Computed values

3R-niobium diselenide in R3m, No. 160 (-1.5% axial strain along [11-20] at fixed cross-section) was studied in optB88-vdW, where its near-Fermi-level density of states (DOS, window half-width ≈ 0.2 eV) equals 0.960 states/eV per atom, its average electron speed at the Fermi level equals 2.249 10⁵ m/s, its strain energy Es equals 2.257 meV/atom and its stress along the uniaxial loading direction (positive for tension) equals -2.198 GPa.
BaHfP2O8 in C2/m, No. 12 was studied in SevenNet-0+D3(BJ) (machine-learned potential), where its volume equals 14.9 Å³ per atom.
Within MS-PBEl, Au3Ag in Cmmm, No. 65 is found to have a near-Fermi-level density of states (DOS, window half-width ≈ 0.2 eV) of 0.299 states/eV per atom and an average electron speed at the Fermi level of 11.64 10⁵ m/s.
FrRb2TaO4 in I-42m (on the lattice of FrK2TaO4) was studied in HSE, where its calculated lowest direct bandgap equals 5.020 eV.
Mg2Ni in I4/mcm, No. 140 was studied in SevenNet-l3i5 (machine-learned potential), where its elastic constant C44 equals 25.44 GPa, its ν_VRH equals 0.343, its polycrystalline longitudinal sound velocity equals 5.519 km/s, its polycrystalline shear wave velocity equals 2.699 km/s and its ΘD (elastic) equals 349.7 K. When Mg2Ni (P6222) is measured, the Debye temperature is 420 K (Ni-site Debye temperature only, from gamma-ray scattering, nuclear resonant photon scattering).
Within r²SCAN, InGa3P3Sb in P3m1, No. 156 (biaxially strained by -1.6% in the (11-20) plane) is found to have a lattice parameter along the a axis of 4.009 angstrom, a cell length c of 13.15 angstrom, a calculated density of 4.820 g/cc, an average nearest-neighbor distance of 2.405 angstrom, a minimum first-shell distance around Ga of 2.322 angstrom and a longest Ga bond length in the first coordination shell of 2.623 angstrom.
Within GGA-PBEsol, GaAl3N3P in Amm2, No. 38 (under uniaxial strain of -1% in the [010] direction) is found to have a strain energy Es of 0.866 meV/atom and a stress along the uniaxial loading direction (positive for tension) of -2.151 GPa.
Within r²SCAN, Pt2CuAl in P4/mmm, No. 123 is found to have an elastic constant C13 of 185.1 GPa, an elastic constant C33 of 274.7 GPa, an elastic constant C44 of 111.7 GPa, a ν_VRH of 0.317, a polycrystalline longitudinal sound velocity of 4.859 km/s and a polycrystalline shear wave velocity of 2.517 km/s.
Within HSE12, TaCrC in P3m1 is found to have a volume of 11.5 Å³ per atom.
ZrSe2I2 in C2/m (+2% biaxial strain in the (001) plane, other dimensions held) was studied in r2SCAN+D3(BJ)-ATM, where its strain energy Es equals 5.651 meV/atom and its average in-plane stress (σxx + σyy)/2 (tensile > 0) equals 1.315 GPa.
trifluorosilane in Cmc2_1, No. 36 (at 3 GPa) was studied in SevenNet-0+D3(BJ) (machine-learned potential), where its volume equals 10.6 Å³ per atom.
Within GGA-PBEsol, Nb3IrRu2 in P4/mmm is found to have a near-Fermi-level density of states (DOS, window half-width ≈ 0.2 eV) of 0.878 states/eV per atom, a G_Hill of 74.78 GPa, an isotropic Young's modulus in the Voigt–Reuss–Hill (VRH) scheme of 204.4 GPa, an elastic constant C11 of 377.0 GPa, an elastic constant C12 of 149.4 GPa and an elastic constant C13 of 220.1 GPa.